- O on C's site near the interface of nitrided SiO2 on the polar faces of 4H-SiC, 0.9 Å into the 4H-SiC from interface 1, the Si face, (0001), of 4H-SiC against nitrided SiO2: HISS (remark: one site in one model; shallow levels aren't counted) equilibrium defect charge at EF − EV = 0, referenced to the 4H-SiC valence band 2 e, stable charge state at the CBM of 4H-SiC 0.00 e